Calculated properties

Crystal & Space group & System & Theory & Remark & Result \\
\hline
rhombohedral Ta3Mo4 & R3m & - & rSCAN & doubtful: it includes the strain energy of another functional's geometry & formation energy per atom -0.1 eV per atom \\
BaAu2Si & R3m & - & r2SCAN+rVV10 & - & calculated E_gap 0.0 eV \\
Sc6SnGeTe4 & C2/m & - & AM05 & - & mean density of states in a window of roughly ±0.4 eV centred on EF 0.491 states/eV per atom \\
PbCl2-type cadmium difluoride & - & +3% biaxial strain in (010), no Poisson relaxation & HSE06 & - & mean nearest-neighbour distance 2.319 Å; shortest F–X distance (X in the first shell) 2.313 Å; longest F bond length in the first coordination shell 2.390 Å \\